At the r2SCAN level, B19 AuCd shows a mean Bader basin volume (Au) of 21.4 Å³ and a mean Bader basin volume (Cd) of 16.2 Å³.
At the r2SCAN level, Ti2Zn2Al7 (C2/m) shows a mean Bader basin volume (Ti) of 12.0 Å³, a mean Bader basin volume (Zn) of 19.7 Å³ and a mean Bader basin volume (Al) of 16.4 Å³.
According to r2SCAN+rVV10, orthorhombic AuSnSe (Pnma) has a mean Bader basin volume (Au) of 23.4 Å³, a mean Bader basin volume (Sn) of 22.0 Å³ and a mean Bader basin volume (Se) of 27.0 Å³.
According to r2SCAN+rVV10, monoclinic Y$_{6}$BiAs$_{3}$P$_{2}$ (C2/m) has a mean Bader basin volume (Y) of 15.7 Å³, a mean Bader basin volume (Bi) of 39.1 Å³, a mean Bader basin volume (As) of 33.8 Å³ and a mean Bader basin volume (P) of 32.5 Å³.
According to r2SCAN+rVV10, orthorhombic KSnCl$_{3}$ (Pnma) has a mean Bader basin volume (K) of 21.4 Å³, a mean Bader basin volume (Sn) of 21.7 Å³ and a mean Bader basin volume (Cl) of 31.5 Å³.
According to r2SCAN+rVV10, monoclinic C$_{4}$H$_{8}$AgNO$_{4}$S$_{2}$ (P2$_{1}$/c) has a mean Bader basin volume (Ag) of 19.5 Å³, a mean Bader basin volume (C) of 8.3 Å³, a mean Bader basin volume (O) of 15.2 Å³, a mean Bader basin volume (N) of 5.8 Å³, a mean Bader basin volume (H) of 5.2 Å³ and a mean Bader basin volume (S) of 19.8 Å³.
According to r2SCAN, rhombohedral NiCoPd$_{2}$Te$_{6}$ (R3) has a mean Bader basin volume (Ni) of 13.1 Å³, a mean Bader basin volume (Co) of 12.9 Å³, a mean Bader basin volume (Pd) of 18.4 Å³ and a mean Bader basin volume (Te) of 28.4 Å³.
According to r2SCAN, tetragonal CoRhSn$_{4}$ (I4/mcm) has a mean Bader basin volume (Co) of 14.4 Å³, a mean Bader basin volume (Rh) of 18.7 Å³ and a mean Bader basin volume (Sn) of 21.4 Å³.
According to r2SCAN+rVV10, triclinic C$_{19}$H$_{16}$CrO$_{3}$Si (P$\bar{1}$) has a mean Bader basin volume (Cr) of 8.9 Å³, a mean Bader basin volume (H) of 6.8 Å³, a mean Bader basin volume (Si) of 4.4 Å³, a mean Bader basin volume (C) of 12.0 Å³ and a mean Bader basin volume (O) of 19.8 Å³.
At the r2SCAN level, orthorhombic FeRhIrPt (Pmmm) shows a mean Bader basin volume (Fe) of 9.4 Å³, a mean Bader basin volume (Rh) of 14.0 Å³, a mean Bader basin volume (Ir) of 16.2 Å³ and a mean Bader basin volume (Pt) of 16.2 Å³.
According to r2SCAN, orthorhombic BaLa$_{2}$MnN$_{4}$ (Cmcm) has a mean Bader basin volume (Ba) of 26.2 Å³, a mean Bader basin volume (La) of 19.8 Å³, a mean Bader basin volume (Mn) of 9.6 Å³ and a mean Bader basin volume (N) of 16.6 Å³.
According to r2SCAN+rVV10, tetragonal Rb$_{3}$Hg$_{2}$Cl$_{7}$ (I4/mmm) has a mean Bader basin volume (Rb) of 29.5 Å³, a mean Bader basin volume (Hg) of 18.8 Å³ and a mean Bader basin volume (Cl) of 32.5 Å³.
According to r2SCAN, orthorhombic FrF$_{3}$ (P2$_{1}$2$_{1}$2$_{1}$) has a mean Bader basin volume (Fr) of 40.4 Å³ and a mean Bader basin volume (F) of 15.9 Å³.
At the r2SCAN level, orthorhombic Pd$_{5}$In$_{3}$ (Pbam) shows a mean Bader basin volume (Pd) of 17.5 Å³ and a mean Bader basin volume (In) of 15.4 Å³.
At the r2SCAN+rVV10 level, monoclinic Cs$_{3}$Rb$_{2}$NpS$_{6}$ (C2/m) shows a mean Bader basin volume (Cs) of 39.6 Å³, a mean Bader basin volume (Rb) of 28.2 Å³, a mean Bader basin volume (Np) of 16.8 Å³ and a mean Bader basin volume (S) of 35.0 Å³.
According to r2SCAN, orthorhombic MgZn$_{2}$S$_{3}$ (Imm2) has a mean Bader basin volume (Mg) of 6.3 Å³, a mean Bader basin volume (Zn) of 13.3 Å³ and a mean Bader basin volume (S) of 30.2 Å³.
At the r2SCAN level, ScRhGa (Pnma) shows a mean Bader basin volume (Sc) of 11.4 Å³, a mean Bader basin volume (Rh) of 22.8 Å³ and a mean Bader basin volume (Ga) of 16.6 Å³.
According to r2SCAN+rVV10, monoclinic RbZnPS$_{4}$ (P2$_{1}$/m) has a mean Bader basin volume (Rb) of 28.4 Å³, a mean Bader basin volume (Zn) of 13.5 Å³, a mean Bader basin volume (P) of 10.2 Å³ and a mean Bader basin volume (S) of 30.9 Å³.
At the r2SCAN level, Sc6Ge2Te3S (C2/m) shows a mean Bader basin volume (Sc) of 11.9 Å³, a mean Bader basin volume (Ge) of 31.7 Å³, a mean Bader basin volume (Te) of 36.7 Å³ and a mean Bader basin volume (S) of 27.4 Å³.
According to r2SCAN+rVV10, SrCdGeSe4 (Ama2) has a mean Bader basin volume (Sr) of 19.9 Å³, a mean Bader basin volume (Cd) of 21.0 Å³, a mean Bader basin volume (Ge) of 14.9 Å³ and a mean Bader basin volume (Se) of 34.0 Å³.
At the r2SCAN+rVV10 level, triclinic C$_{17}$H$_{11}$LaO$_{11}$ (P$\bar{1}$) shows a mean Bader basin volume (La) of 18.0 Å³, a mean Bader basin volume (H) of 4.7 Å³, a mean Bader basin volume (C) of 8.6 Å³ and a mean Bader basin volume (O) of 16.0 Å³.
At the r2SCAN+rVV10 level, tetragonal InGa$_{2}$Se$_{4}$ (P$\bar{4}$2m) shows a mean Bader basin volume (In) of 23.1 Å³, a mean Bader basin volume (Ga) of 16.3 Å³ and a mean Bader basin volume (Se) of 33.7 Å³.
At the r2SCAN level, CsTa2(P3O10)(PO4)2 (P-1) shows a mean Bader basin volume (Cs) of 38.3 Å³, a mean Bader basin volume (Ta) of 8.9 Å³, a mean Bader basin volume (P) of 2.9 Å³ and a mean Bader basin volume (O) of 17.0 Å³.
At the r2SCAN level, Zr2CoCuGe2 (P3m1) shows a mean Bader basin volume (Zr) of 14.0 Å³, a mean Bader basin volume (Co) of 14.9 Å³, a mean Bader basin volume (Cu) of 14.7 Å³ and a mean Bader basin volume (Ge) of 19.3 Å³.